compound	case	theory	remark	result
monolayer NbOI2 in the NbOI2-type structure	biaxial strain of +4%, optimized from a polar starting geometry	LDA	not checked against measurements	repeat distance along the metal-oxygen chains 3.987 Å; halogen-bridged lattice constant 7.698 Å; height difference h between the uppermost and lowermost atomic planes 4.43 Å; metal dimerization d_long − d_short across the halogen bridges 1.259 Å; 2D in-plane polarisation 173 pC/m; effective charge per metal atom averaged over the polar displacement 8.9 e
NbOI2-type TaOFCl monolayer, F above / Cl below	after relaxation of an initially polar structure	r²SCAN	not checked against measurements; it has no polar well	repeat distance along the metal-oxygen chains 3.824 Å; halogen-bridged lattice constant 6.304 Å; height difference h between the uppermost and lowermost atomic planes 3.53 Å; metal dimerization d_long − d_short across the halogen bridges 0.710 Å; ΔV (vacuum above minus vacuum below) -1.063 V